compound  space group  method  remark  NiSi2–PdSi2 mixing energy (Fm-3m endmembers as reference) [meV per atom]
NiPdSi4  P4/mmm, #123  DFT (LDA)  doubtful: the cell and its end members may not have kept one structure  14.85